{"compound": "ScMgPt5Si2", "space_group": "P4/mmm, no. 123", "method": "r2SCAN meta-GGA", "400–700 nm absorption cross section per volume of a sphere in water in the small-particle limit [μm²/μm³]": 17, "700–1350 nm absorption cross section per volume of a sphere in water in the small-particle limit [μm²/μm³]": 3.2}
{"compound": "SrPd4Ga8", "space_group": "I4/mmm, no. 139", "method": "r2SCAN meta-GGA", "EFG Vzz (Sr) [×10²¹ V/m²]": 3.22, "electric field gradient asymmetry η at the strontium nucleus": 0.00, "magnitude of e²qQ/h at the Sr site [MHz]": 23.8, "highest pure quadrupole resonance frequency of strontium [MHz]": 3.96, "EFG Vzz (Pd) [×10²¹ V/m²]": -3.81, "electric field gradient asymmetry η at the palladium nucleus": 0.33}
{"compound": "Y4AsTe3", "space_group": "I4/mmm", "method": "r2SCAN+rVV10", "average Bader volume per Y atom [Å³]": 16.9, "average Bader volume per As atom [Å³]": 36.0, "average Bader volume per Te atom [Å³]": 39.9}
{"compound": "Ba3Au2In7", "space_group": "R-3m", "method": "r2SCAN meta-GGA", "Ba 5d contribution to N(EF) in states per eV per Ba atom": 0.58, "Au 5d contribution to N(EF) in states per eV per Au atom": 0.088, "In 5s contribution to N(EF) in states per eV per In atom": 0.063, "In 5p contribution to N(EF) in states per eV per In atom": 0.46}